DFT results

We ran DFT (r2SCAN) on Mn segregant at the Σ11 (113)[1-10] STGB in fcc Ir (A = 0.86 nm² per solute) (remark: only its sign was checked against measurements) and found that its Rice-Wang change in the work of separation per solute atom (negative if embrittling) (solute at its most stable site on either fracture surface) is -0.46 eV and its change in the work of separation per area (solute at its most stable site on either fracture surface) is -0.09 J/m².
When NiSi (MnP-type), (011) twin boundary, S on Ni site (A = 0.66 nm² per solute) is calculated with DFT (PBEsol) (remark: not checked against measurements), the Rice-Wang change in the work of separation per solute atom (negative if embrittling) (solute at its most stable site on either fracture surface) is -3.32 eV.
We ran RPBE on Ru at the coincidence interface of Cu(111) with Ru(0001) (area per solute 0.72 nm², surface cell ratio 13:12, relative rotation 16.1°, residual Ru strain -2.7% / -2.7%) (remark: the same calculation in r2SCAN missed its lab check; an idealized interface, with no sites tried inside the Ru; the conductor would break within itself first) and found that its Rice-Wang change in the work of separation per solute atom (negative if embrittling) (solute on the Ru fracture surface) is 0.79 eV.
When interstitial C at the metastable form of the coincidence interface of Si-terminated NiSi2(111) with N-terminated TiN(111) (1 solute per 0.88 nm², 7:12 surface unit cell match, twist angle 10.9°, TiN strain -2.8% and -2.8%) is calculated with DFT (r2SCAN) (remark: this method missed its lab check; an idealized interface, with no sites tried inside the TiN; the clean interface may be only metastable; the conductor would break within itself first; the fracture surfaces are metastable), the Rice-Wang change in the work of separation per solute atom (negative if embrittling) (solute on the NiSi2 fracture surface) is 0.25 eV and the change in the work of separation per area (solute on the NiSi2 fracture surface) is 0.05 J/m².
We ran DFT (PBEsol) on Zn-doped Σ19 (116)[1-10] symmetric tilt grain boundary in bcc Mo (A = 0.61 nm² per solute) (remark: only its sign in r2SCAN was checked against measurements) and found that its Rice-Wang change in the work of separation per solute atom (negative if embrittling) (solute left where the cleavage finds it) is -0.76 eV.
When interfacial C at coincident Ir(111)/w-AlN(000-1) (N-terminated) (1 solute per 0.77 nm², 4:3 surface unit cell match, twist angle 30°, AlN strain 1% and 1%) is calculated with DFT (r2SCAN) (remark: this method missed its lab check; an idealized interface, with no sites tried inside the AlN; includes a transfer of charge that parted faces wouldn't have), the Rice-Wang change in the work of separation per solute atom (negative if embrittling) (solute on the AlN fracture surface) is -1.78 eV and the change in the work of separation per area (solute on the AlN fracture surface) is -0.37 J/m².
We ran DFT (PBEsol) on B at the coincidence interface of Mo(110) with Si-terminated 3C-SiC(111) (one solute atom per 0.84 nm², matched at 6:5 surface cells, rotated by 19.5°, SiC strained by 2.3% and 0.2%) (remark: the same calculation in r2SCAN missed its lab check; an idealized interface, with no sites tried inside the SiC; includes a transfer of charge that parted faces wouldn't have) and found that its Rice-Wang change in the work of separation per solute atom (negative if embrittling) (solute on the SiC fracture surface) is -0.46 eV.
We ran RPBE on Cl at the coincidence interface of Rh(111) with Ta-terminated WC-type TaN(0001) (one solute atom per 1.00 nm², matched at 16:13 surface cells, rotated by 13.9°, TaN strained by 1.5% and 1.5%) (remark: the same calculation in r2SCAN missed its lab check; an idealized interface, with no sites tried inside the TaN; the conductor would break within itself first) and found that its Rice-Wang change in the work of separation per solute atom (negative if embrittling) (solute on the Rh fracture surface) is -4.11 eV.
When S replacing Si at the commensurate interface of B20 CoSi(001) with O-terminated α-quartz SiO2(0001) (1 solute per 1.54 nm², 8:7 surface unit cell match, twist angle 0°, SiO2 strain 2.9% and 1.8%) is calculated with RPBE (remark: the same calculation in r2SCAN missed its lab check; an idealized interface, with no sites tried inside the SiO2; the partner has distorted; the host has moments that may be an artifact; the interface was relaxed in a higher electronic state; the conductor would break within itself first; the fracture surfaces are metastable; the bare oxygen-rich face may have a lower form), the Rice-Wang change in the work of separation per solute atom (negative if embrittling) (solute on the CoSi fracture surface) is -1.60 eV.
When boron interstitial at the Σ5 (310)[001] symmetric tilt GB in RuAl (CsCl structure type) (A = 0.84 nm² per solute) is calculated with DFT (r2SCAN) (remark: not checked against measurements), the Rice-Wang change in the work of separation per solute atom (negative if embrittling) (solute at its most stable site on either fracture surface) is 0.12 eV, the change in the work of separation per area (solute at its most stable site on either fracture surface) is 0.02 J/m² and the free-surface segregation energy from an interstitial site in bulk RuAl (negative if bound) (solute at its most stable site on either fracture surface) is -1.24 eV.
We ran DFT (r2SCAN) on tin at the coincidence-lattice interface of copper (111) with the (0001) face of β-phase Si3N4 (1 solute per 0.50 nm², 9:1 surface unit cell match, twist angle 0°, Si3N4 strain -0.3% and -0.3%) (remark: this method missed its lab check; an idealized interface, with no sites tried inside the Si3N4; the conductor would break within itself first; the fracture surfaces are metastable; includes a transfer of charge that parted faces wouldn't have) and found that its Rice-Wang change in the work of separation per solute atom (negative if embrittling) (solute on the Si3N4 fracture surface) is -0.71 eV and its change in the work of separation per area (solute on the Si3N4 fracture surface) is -0.23 J/m².
We ran RPBE on Ta at the coincidence interface of Mo(110) with β-Si3N4(0001) (one solute atom per 1.05 nm², matched at 15:2 surface cells, rotated by 19.5°, Si3N4 strained by 3.6% and 1.5%) (remark: the same calculation in r2SCAN missed its lab check; an idealized interface, with no sites tried inside the Si3N4) and found that its Rice-Wang change in the work of separation per solute atom (negative if embrittling) (solute on the Mo fracture surface) is 0.36 eV.
When Cl in place of Ru at the RuAl(110) / TiN(111) (N-terminated) coincidence interface (1 solute per 1.64 nm², 13:21 surface unit cell match, twist angle 11.3°, TiN strain 1.7% and -1.2%) is calculated with DFT (r2SCAN) (remark: this method missed its lab check; an idealized interface, with no sites tried inside the TiN; the host has moments that may be an artifact), the Rice-Wang change in the work of separation per solute atom (negative if embrittling) (solute on the RuAl fracture surface) is -2.63 eV and the change in the work of separation per area (solute on the RuAl fracture surface) is -0.26 J/m².
When N at the fcc Cu Σ9 (114)[1-10] symmetric tilt GB (A = 1.08 nm² per solute) is calculated with RPBE (remark: only its sign in r2SCAN was checked against measurements; the fracture surfaces are metastable), the Rice-Wang change in the work of separation per solute atom (negative if embrittling) (solute left where the cleavage finds it) is -0.37 eV.
We ran DFT (r2SCAN) on hydrogen interstitial at the Σ5 (310)[001] symmetric tilt GB in RhAl (CsCl structure type) (A = 0.84 nm² per solute) (remark: not checked against measurements) and found that its Rice-Wang change in the work of separation per solute atom (negative if embrittling) (solute left where the cleavage finds it) is -0.29 eV, its change in the work of separation per area (solute left where the cleavage finds it) is -0.06 J/m² and its free-surface segregation energy from an interstitial site in bulk RhAl (negative if bound) (solute left where the cleavage finds it) is -1.76 eV.
When Mn-segregated Ru(0001)/3C-SiC(111) coincidence interface, Si-terminated (1 solute per 0.76 nm², 4:3 surface unit cell match, twist angle 30°, SiC strain 1.4% and 1.4%) is calculated with DFT (r2SCAN) (remark: this method missed its lab check; an idealized interface, with no sites tried inside the SiC; includes a transfer of charge that parted faces wouldn't have), the Rice-Wang change in the work of separation per solute atom (negative if embrittling) (solute on the SiC fracture surface) is 0.42 eV and the change in the work of separation per area (solute on the SiC fracture surface) is 0.09 J/m².